Calculated properties

* [Sn(C2H7NO)(OH)(H2O)]⁺ cation in water, distorted seesaw, singlet, ligand bound by 1 alcohol OH and 1 amine N, protonated at coordinated alcohol O; ligand, in any protonation state: ethanolamine: ωB97M-V/SMD//B3LYP-D4 with no outer waters IAO charge on Sn 1.09 e, intrinsic atomic orbital charge on the ethanolamine ligand 0.39 e, IAO charge on the water ligand 0.12 e, IAO charge on the hydroxide ligand -0.60 e, partial charge on the most positive H atom from intrinsic atomic orbital analysis 0.428 e